Calculations on VPt3 (Pm-3m) (on the lattice of FePt3) with DFT-LDA yield a net spin moment of 0.32 μB per atom. Experiment gives unstrained VPt3 (Cu3Au type, Pm-3m) a saturation moment per atom of 0.0253 μB (atomically ordered).
Calculations on NiMnP (P-62m) with GGA-PBE yield a net spin moment of 0.73 μB per atom.
Calculations on WCrN2 (P-6m2) with GGA-PBEsol yield a net spin moment of 0.13 μB per atom.
With HSE06 hybrid DFT, we obtain for a two-dimensional structure of FeVCl6 a net spin moment of 0.38 μB per atom.
Calculations on MnAs2O6 (P-31m) with MS2 yield a net spin moment of 0.56 μB per atom.
With LAK, we obtain for Pd3Co3Fe2 (P-4m2) a net spin moment of 1.58 μB per atom.
With GGA-PBEsol, we obtain for IrRh2Co3 (Cm) (+4.5% shear strain between [010] and [001]) a net spin moment of 0.92 μB per atom.
With r2SCAN meta-GGA, we obtain for GdLuO3 (P3m1) a net spin moment of 1.40 μB per atom.
Calculations on scandium chromite (P4mm) (external pressure of 3 GPa) with WC yield a net spin moment of 0.59 μB per atom.
Calculations on FeCo (Cmmm) with rSCAN yield a net spin moment of 2.31 μB per atom. Experimentally, FeCo (Pm-3m) has a saturation moment per atom of 2.5 μB (0 K).
With GGA-PBEsol, we obtain for MnZn3 (P63/mmc) (+2% uniaxial strain along [1-100]) a net spin moment of 0.74 μB per atom.
Calculations on a sheet of VSSe (+1% biaxial strain in its plane) with GGA-PBE yield a net spin moment of 0.33 μB per atom.